DFT results

| Crystal | Symmetry | Method | Computed band gap [eV] |
|---|---|---|---|
| K2AgInCl6 | No. 225 | HSE06 | 2.3 |